First-principles data

Si: silicon with 2 O added, structure c92d69 by PBEsol => E − E$_{initial}$ -0.40 eV